LiCrS₂ (space group #186) by DFT (r2SCAN) -> bulk modulus 66 GPa